rSCAN run on NbWCN [Pmma], Mo substitutional on W (Mo_W), 25% Mo substitution finished: near-Fermi-level density of states (DOS, window half-width ≈ 0.4 eV) = 0.234 states/eV per atom